Calculated properties

1. hexagonal La2O3, diffusion of interstitial Ar, path: the lowest for long-range travel within one plane, charge 0: DFT (r2SCAN) (remark: not checked against measurements) migration barrier 0.90 eV
2. Si3N4 in P6_3/m, No. 176, β-Si3N4-type lattice, equal triaxial tensile stresses: DFT (r2SCAN) (remark: not checked against measurements) ideal hydrostatic tensile strength (first peak of the true stress) 43.9 GPa, engineering mean linear strain at the peak stress 13 %, ratio of the ideal strength to the triaxial modulus 3B 0.057
3. O* on Si-terminated Mo3Si(110), 3 O* per cell, areal density 4.4 nm⁻², weakest-binding O at its minimum-energy site, other O* staying adsorbed: rev-vdW-DF2 largest displacement of a host atom (in the cell, from all its O atoms together) 0.22 Å, strain energy of the host lattice (in the cell, from all its O atoms together) 0.48 eV
4. alpha-quartz SiO2 in P3221, As on Si's site next to B on Si's site, charge -1, spin 1/2, about C1 symmetry, nucleus: B with 4 O at 1.45 to 1.49 Å, part of the defect, 2.9 Å from the atom with the most spin: hybrid DFT (HSE06) (remark: this charge is never the stable one) quadrupole coupling eQVzz/h of ¹¹B -0.30 MHz, field-gradient asymmetry η 0.62, net spin on the atom (in its Voronoi cell) -0.002 electrons, net s spin on the atom (in its PAW sphere) -0.002 electrons, net p spin on the atom (in its PAW sphere) -0.003 electrons
5. Zn-Zr co-doped wurtzite AlN with 4.17% Zn and 4.17% Zr on the cation sites, 0 GPa, Al44Zn2Zr2N48 quasirandom supercell, single configuration: DFT (LDA) (remark: the same calculation in HSE06 missed its lab check) calculated band gap (counting any defect levels) 3.47 eV
6. SiC (polytype 3C, space group F-43m, dopant As, C-site dopant occupancy 3.7%, concentration 1.8×10²¹ cm⁻³), periodically doped with neutral impurities, r2SCAN cell parameters from before doping, excluding SOC: DFT (r2SCAN) (remark: the same calculation in HSE06 missed its lab check) calculated change in the band gap on doping (between the host-like band edges) -0.261 eV
7. dissociation of CH2CHO into C2H3 and O in the gas phase, parent molecule: vinoxy radical: r²SCAN-D4//ωB97X-D3(BJ) (remark: not checked against measurements) bond dissociation energy at 0 K 5.55 eV
8. amorphous phase of InGaZnO4 (3 K/ps quench), O atom (bonded to 2 In, 1 Ga and 1 Zn; 3.06 Å from the defect) at interstitial H (charge +1; as a hydroxyl; nearest metals Zn at 2.4 Å, In at 2.6 Å, In at 2.7 Å, In at 2.8 Å and In at 2.8 Å): HSE06 on r²SCAN geometries (remark: such values missed their lab check; a learned potential made the glass) quadrupole coupling C_Q of ¹⁷O -2.83 MHz
9. clean Ru(0001) surface, reaction Ru(cymene)(chd) → C16H21Ru* + H* (by C-H scission; Ru(cymene)(chd) = (1,3-cyclohexadiene)(p-cymene)ruthenium) at a full inhibitor layer of butanethiol (bound by BuSH → C4H9S* + ½ H2; 5.7 per nm²), A = 1.57 nm², P = 10 Pa: transition-state theory on optB88-vdW//r²SCAN+rVV10 (remark: not checked against measurements; from a constrained structure, not a true saddle; with estimated vibrations) Arrhenius activation energy of the reaction from the adsorbed state (250 °C) 6.80 eV, log10 of the rate constant of the reaction from the adsorbed state in s⁻¹ (250 °C) -53.2, log10 of the reaction probability per collision (250 °C) -64.7
10. amorphous TiO2 with 4.1 OH per nm², reaction HfI4 → HfI3* + I*, 1.46 nm² cell, gas at 10 Pa: transition-state theory on optB88-vdW//r²SCAN+rVV10 (remark: r2SCAN+rVV10 missed its lab check on sticking probabilities; one patch of a glass that a learned potential made; with estimated vibrations) log10 of the rate constant of the reaction from the adsorbed state in s⁻¹ (250 °C) 5.2
11. IrSi in Pnma, (101) surface, outer planes as cut: Si/Ir2/Ir2/Si at depths of 0.0/0.2/1.9/2.1 Å, axes: 5.6 × 3.3 × 6.3 Å: rev-vdW-DF2 (remark: not checked against measurements) surface energy (at mid-range chemical potentials) 3.03 J/m2, surface energy (Si-poor limit) 2.81 J/m2, surface energy (Si-rich limit) 3.25 J/m2
12. reaction of adsorbed IrCl(CO)3 with adsorbed Al to form adsorbed Ir(CO)3 and adsorbed AlCl on Al/Ir-terminated IrAl(110): optB88-vdW//rev-vdW-DF2 (remark: this method puts whole depositions too far uphill) reaction energy (each species adsorbed separately) -1.69 eV